Compound & Theory & Remark & Thermochemical threshold E$_{th}$(0 K) [eV] \\
\hline
dissociative attachment process e + B(GeH$_{3}$)Cl$_{2}$ → Cl⁻ + B(GeH$_{3}$)Cl in the gas phase & r²SCAN-D4//ωB97X-D3(BJ) & not checked against measurements & 1.40 \\